DFT results

CdSnAsP (#9) by r²SCAN+rVV10 => incompressibility 62 GPa
TiNbIn (#194) by r2SCAN => incompressibility 138 GPa
Y8IrZn2 (#12) by r2SCAN => incompressibility 55 GPa
Cr4ZnGaC2 (#187) by r2SCAN => incompressibility 135 GPa